First-principles data

crystal; system; functional; remark; result
Nb at the coincidence interface of Mo(110) with N-terminated TiN(111); one solute atom per 0.98 nm², matched at 14:13 surface cells, rotated by 0.8°, TiN strained by 0.2% and -2.7%; r²SCAN; "not checked against measurements; an idealized interface, with no sites tried inside the TiN; the fracture surfaces are metastable"; free-surface segregation energy of a substitutional solute in molybdenum, segregated to the Mo fracture surface (negative if bound) -0.25 eV
Mo(Al) Σ3 (111)/[1-10] symmetric tilt grain boundary, bcc Mo host with Al at the boundary; one solute atom per 0.69 nm²; r²SCAN; not checked against measurements; FS segregation energy with the solute staying at the site exposed by cleavage, substitutional site in bulk Mo as zero (negative = bound) -0.71 eV